the reaction N2O* → NO* + N* on Ni(111)
functional: RPBE//rev-vdW-DF2
remark: not checked against measurements
reaction energy for separately adsorbed reactants and products: -1.65 eV

hydrolysis of the Ge-Ge bond in Ge(GeH3)(OH)2-GeH3 (a cluster model of germanium) in aqueous solution, associative reaction in pure water with 3 more waters included explicitly
functional: PBE0-D3(BJ)/SMD//B3LYP-D4
remark: this method missed its lab check; ωB97M-V's barriers for Ge and SiGe are far above those from measured etch rates
Gibbs free energy barrier at 25 °C (largest rise from the reactants or any preceding minimum): 129.7 kJ/mol
log10 of the reaction rate per bond in 1/s from the Eyring equation for pure water at 25 °C: -9.9